Simulation summary

With r2SCAN with HSE06 band edges, we obtain for the Si<sub>Ga</sub> defect in Au1 Ga1 S2 in Cc (in the growth environment that most promotes this defect) a formation energy in the +1 charge state with the Fermi level at the valence band maximum of 0.29 eV, a formation energy in the -1 charge state with the Fermi level at the valence band maximum of 3.76 eV, a formation energy in the -2 charge state with the Fermi level at the valence band maximum of 5.88 eV and a formation energy in the -3 charge state with the Fermi level at the valence band maximum of 8.32 eV.